DFT results

Within DFT (r2SCAN), CuAl6 in C2/m (under an applied pressure of 10 GPa) is found to have a first-shell Al bond distance (max.) of 2.759 angstrom and a volume change of -8.038 %.

Within DFT (r2SCAN), Y2FeCoGe4 in C2 (+2.25% (001) biaxial strain, out-of-plane dimension fixed) is found to have an avg. NN distance rNN of 2.512 angstrom, a smallest first-neighbour distance of iron of 2.271 angstrom and a first-shell Fe bond distance (max.) of 2.406 angstrom.